Simulation summary

Si(100)-(2×1), with one H on each dimer atom, C atom (in CH3O; bonded to 3 H and O) of reacted HCHO (turned into CH3O (with H from the slab, on Si)), coverage 0.85 per nm² / r2SCAN ΔSCF on r2SCAN+rVV10 geometries (remark: other products may be lower) / carbon 1s ionisation energy referred to the adsorbate-free surface's vacuum level after calibration against a single measured line: 290.90 eV
wurtzite GaN in P63mc, P on N's site, charge +1, spin 1/2, about C1 symmetry, nucleus: Ga with 3 N at 1.91 to 1.93 Å and 1 P at 2.25 Å, 2.25 Å from the atom with the most spin / HSE / ⁶⁹Ga quadrupole coupling constant: 23.2 MHz / asymmetry parameter of the electric-field-gradient (EFG) tensor: 0.44 / Voronoi spin population of the atom: 0.022 electrons / PAW-sphere s spin population of the atom: -0.004 electrons / integrated p spin density inside the atomic PAW sphere: 0.012 electrons / integrated d spin density inside the atomic PAW sphere: 0.011 electrons
hydrogen-terminated Si$_{0.5}$Ge$_{0.5}$(100) (2×1 reconstruction, one hydrogen atom at each end of every dimer), gain peak (mostly the antisymmetric N-C stretch of CH3 bonded to N) in the infrared difference spectrum (after less before, reacting groups only, field normal to the surface, 20 cm-1 line width) of the step Si-H* + Hf(NMe2)4 → Si-Hf(NMe2)3* + HNMe2, simulation cell of 1.2 nm² / r2SCAN+rVV10 (remark: not checked against measurements; this method's intensities are noisy on Si and Ge, and weak ones by twofold or more; one random arrangement of the alloy; the product may have lower forms) / IR intensity increase ΔI per cell, as one line of the same peak height: 16 km/mol
interstitial H near the interface of GeO2 on Ge(001), 4.2 Å into the Ge from interface 1, bonded to 2 Ge at charge +1, bonded to 1 Ge at charge -1 / TASK (remark: one site in one model; shallow levels aren't counted; its rebonding leaves an atom further out short of a bond) / q(E$_F$ = E$_{VBM}$), Ge: 1 e / thermodynamically stable charge state for E$_F$ at the Ge CBM: -1 e
the gas-phase ion-pair formation e⁻ + Cu(OH)(dmap) → Cu(OH)⁻ + dmap⁺ (rearranged) + e⁻, dmap: 1-dimethylamino-2-propoxo / PBE0-D3(BJ)//ωB97X-D3(BJ) (remark: not checked against measurements) / thermochemical threshold at 0 K: 7.19 eV
amorphous ternary oxide containing indium and zinc in a mole ratio of 1 to 2, In atom (bonded to 5 O; 2.92 Å from the defect) at interstitial H (charge +1; as a hydroxyl; nearest metals Zn at 2.5 Å, Zn at 2.5 Å, In at 2.7 Å, In at 2.9 Å and Zn at 3.1 Å) / r²SCAN (remark: such values missed their lab check, which had only other elements; a learned potential made the glass; includes a lasting rearrangement of the glass; the sign means little, as η is near 1) / QCC C_Q for In-115: 83 MHz / EFG tensor asymmetry: 0.96
3C-SiC (space group F-43m) with 0.926% of the Si atoms replaced by Sb (4.5×10²⁰ cm⁻³), periodic dopants in the neutral charge state, lattice vectors of the r2SCAN-relaxed undoped host, spin-orbit effects omitted / r²SCAN (remark: not checked against measurements) / Fermi level position above the CBM: 0.302 eV
beta-NbPd3 in Pmmn, r2SCAN structure, axes c < a < b / r2SCAN + SOC + Boltzmann transport with a constant mean free path (remark: the same calculation in r2SCAN missed its lab check; so anisotropic that a polycrystal's value can lie far from the mean) / Hall carrier density at 295 K from the absolute value of the average Hall coefficient: 3.71 ×10²² cm⁻³ / Hall mobility per nanometre of carrier mean free path (T = 295 K): 0.832 cm² V⁻¹ s⁻¹
H on O's site in a stack of orthorhombic Hf0.5Zr0.5O2 between W(001) electrodes, 1.9 Å from the electrode's outer plane at interface 1, at a site bonded to 2 Hf + 1 W, 7.5×10¹³ per cm² / r²SCAN (remark: one site in one model; not checked against measurements) / defect formation energy at the electrode Fermi level, referenced to H$_2$ and O$_2$ molecules: 4.47 eV
second transition state in the aqueous cleavage of the Ge-H bond of Ge(GeH3)2(OH)-H (a cluster model of germanium) by HF2⁻, 3 further explicit waters, etchant at 1 mol/L, associative path; at this point: Ge-H breaks and H transfer / ωB97M-V/SMD//B3LYP-D4 / Wiberg bond order between the central Ge and the leaving H: 0.35 / intrinsic atomic orbital (IAO) charge on the Ge center: 0.83 e / IAO atomic charge on the departing H atom: -0.27 e
the aqueous cleavage of the Hf-O bond of Hf(OH)3-OY(OH)2(H2O) (a cluster model of doped or mixed HfO2) by OH⁻, 3 further explicit waters, etchant at 1 mol/L, hydrolysis / LC-ωPBE-D3(BJ)/SMD//B3LYP-D4 (remark: this method missed its lab check; the change with temperature is unreliable; the metal has fewer neighbors than in many solids, so may react far more easily than its film; the metal may hold too few waters; ωB97M-V's barriers on metals are below measured ones; forms with a further bridge, which can be much lower, were left out) / log₁₀(k$_{TST}$/s⁻¹) per bond (80 °C, [etchant] = 1 M): 3.4
CH$_3$-terminated amorphous SiO$_2$ (4.1 Si-CH$_3$ nm⁻²), surface C atom (bonded to 3 H, and to C of the adsorbate; 1.7 Å below the adsorbate-free surface's top heavy atom) beside reacted butanal (turned into C5H11O (with CH3 from the slab, on Si)), θ = 0.69 nm⁻² / r2SCAN+rVV10 (remark: one small patch, and a learned potential made the glass; other products may be lower) / interatomic distance between bonded C and H atoms: 1.09 Å / C–C_ads bond length: 1.52 Å